compound & space group & functional & remark & formation energy from the elements [eV atom⁻¹] \\
\hline
trigonal Ta$_{10}$Si$_6$C & P-31m, No. 162 & revTPSS & doubtful: it includes the strain energy of another functional's geometry & -0.73 \\